Computed values

| compound | space group | system | functional | remark | result | experiment |
|---|---|---|---|---|---|---|
| ordered Ge0.25Sn0.75O2 | #71 | chlorine atom occupying an oxygen lattice site (site 3 of 3), 1 in 16 | SevenNet-l3i5 (machine-learned potential) | - | substitutional energy 2.99 eV | - |
| rock-salt SrS | - | (110)-oriented surface, 12.9 Å film | PBE0@PBE | - | calculated energy band gap 3.85 eV | bulk SrS (face-centred cubic, Fm-3m): band gap = 4.3 eV |
| FeCoB | #46 | (010)-oriented surface, 7.5 Å film | PBEsol | - | DOS near EF (about ±0.2 eV) 0.849 states/eV per atom; spin polarization near EF -43.99 %; largest local spin magnetic moment μ_spin 2.588 μB | - |
| CsSeO4 | #141 | (001)-oriented surface, 7.3 Å film | PBEsol | - | DOS near EF (about ±0.2 eV) 1.348 states/eV per atom | - |
| pyrochroite H2MnO2 | #164 | - | HSE06 | not the ground state | magnetization M 1.00 μ_B/atom | - |
| CaCuAlSb2 | P3m1 | (11-20) surface, 4.4 Å film | PBE | - | E_vac − E_CBM 3.19 eV | - |
| CuC2N2S2 | #2 | neutral vacancy on the sulfur sublattice, 28-atom cell | PBE+D3(BJ) | - | DOS near EF (about ±0.4 eV) 0.302 states/eV per atom | - |
| Si | - | (111)-oriented surface, 12.6 Å film, hydrogen-capped | HSE06 | - | calculated Eg (direct) 2.448 eV | bulk Si (Fd-3m): smallest direct gap = 3.4 eV (300 K) |
| GaAlBAs3 | #156 | mercury atom occupying a gallium lattice site (site 1 of 2), 1 in 6 | PBE | - | lattice parameter a 3.825 Å; unit-cell parameter c 19.45 Å; mean distance between the dopant and its 4 nearest neighbours 2.572 Å; relative variation of the volume per atom 0.849 % | - |
| GeSi3 | R-3m | neutral Si-on-Ge antisite, 32-atom cell | PBEsol | - | DOS near EF (about ±0.4 eV) 0.472 states/eV per atom | - |
| NaCuO2 | #12 | (010)-oriented surface, 8.3 Å film | HSEsol | - | ionization energy 4.86 eV | - |
| Hf3Ge4Si2 | #21 | - | PBE | - | DOS near EF (about ±0.4 eV) 0.363 states/eV per atom | - |
| ordered Hf0.5Zr0.5SeTe | #164 | titanium atom occupying a hafnium lattice site, 1 in 4 | r²SCAN+D3(BJ) | - | lattice parameter a 3.838 Å; unit-cell parameter c 12.95 Å; mean distance between the dopant and its 6 nearest neighbours 2.792 Å; relative variation of the volume per atom -1.461 % | - |
| ordered Ge0.5Si0.5O2 | #109 | (110)-oriented surface, 6.5 Å film | PBE0 | - | ionization energy 10.14 eV | - |
| SnPbS2 | #123 | bismuth atom occupying a lead lattice site, 1 in 8 | r2SCAN | doubtful | substitutional energy 1.23 eV | - |
| TaTiSe4 | #187 | neutral vacancy on the selenium sublattice (next to 3 Ta), 24-atom cell, from the pure elements | r2SCAN | doubtful: it includes the strain energy of another functional's geometry | defect formation enthalpy ΔHf 2.31 eV | - |
| CaCd3C4O12 | #2 | - | r2SCAN | - | volumetric mass density 4.247 g cm⁻³; mean NN distance 1.494 Å; lattice parameter a 4.488 Å; cell parameter along the b axis 6.512 Å; unit-cell parameter c 8.260 Å; average distance from Ca to its 6 nearest neighbors 2.358 Å | - |
| Mg2ZnO3 | #2 | neutral vacancy on the magnesium sublattice (site 1 of 2), 24-atom cell | PBEsol | - | average displacement of first-nearest-neighbor atoms away from the defect site 0.114 Å; largest atomic shift in the host crystal 0.132 Å | - |
| wurtzite CdS | - | - | HSE06 | - | calculated Eg (direct) 2.160 eV | band gap = 2.4 eV (greenockite) |
| HfTiSi4 | F222 | - | PBE | - | volume per atom 15.3 Å³ per atom | - |
| In2S2Se | #5 | - | HSE03 | - | calculated energy band gap 0.47 eV | - |
| cubic CdF2 | - | (111)-oriented surface, 9.5 Å film | HSE06@PBE | - | E_vac − E_CBM 4.85 eV | CdF2 (fluorite, Fm-3m): electron affinity = 4 eV (single crystal, photoemission yield) |
| ordered ZnSe0.5S0.5 | #115 | - | r2SCAN | - | calculated energy band gap 2.17 eV | - |
| MgLaAuAl | F-43m | neutral La-on-Al antisite, 32-atom cell | LAK | - | DOS near EF (about ±0.4 eV) 0.447 states/eV per atom | - |
| CoCuAl | #216 | - | SevenNet-l3i5 (machine-learned potential) | - | volume per atom 14.2 Å³ per atom | - |
| AlBN2 | #156 | (11-20)-oriented surface, 5.7 Å film | PBEsol | - | surface energy γ 0.90 J/m^2 | - |
| TaWMo2 | #35 | (010)-oriented surface, 9.1 Å film | MACE-MPA-0 (machine-learned potential) | - | surface energy γ 2.87 J/m^2 | - |
| NaTl | #227 | (001)-oriented surface, 9.6 Å film | r²SCAN+SOC | - | work function φ 2.96 eV | - |
| baddeleyite-type NbNO | - | (001)-oriented surface, 10.2 Å film | PBE0@PBE | - | ionization energy 7.91 eV | - |
| Bi2O2S | #139 | (100)-oriented surface, 3.8 Å film | HSE03 | - | ionization energy 5.42 eV | - |
| W2MoS4Se2 | #8 | isolated sheet, 2 layers | PBE+D3(BJ) | doubtful | E_vac − E_CBM 3.87 eV | - |
| wurtzite CdSe | - | - | PBE | - | lattice parameter a 4.387 Å; unit-cell parameter c 7.160 Å; volumetric mass density 5.325 g cm⁻³; mean NN distance 2.685 Å; shortest interatomic distance 2.685 Å | a = 4.3, c = 7.007 Å (wurtzite), density = 5.68 g/cm³ (hexagonal, class 6mm) |